DFT results

PBEsol+D3(BJ) run on MgCd2Hg3S6 (Cm) (remark: doubtful: it includes the strain energy of another functional's geometry) finished: energy of formation = -0.59 eV per atom
PBEsol run on Suzuki phase MgLi6F8, V_F⁰ defect (5-fold site), 30-atom supercell finished: mean outward shift of the defect site's first shell of neighbours = 0.066 Å, largest shift of a host atom = 0.115 Å